rhombohedral B12Se5 (R32) by a learned potential, on a structure that the potential relaxed and DFT didn't → volume of the MLFF-optimized structure without DFT optimization 12.24 A^3/atom, ΔE_f with both energy and relaxation from an ML potential instead of DFT -0.032 eV/atom, energy relative to competing phases from a machine-learning potential, on a geometry optimized with the potential but not with DFT 183 meV/atom